Computed values

DFT (r2SCAN) run on manganese iron boride Mn2FeB2 (Cmmm, no. 65) finished: magnetic moment = 1.3 Bohr magnetons per atom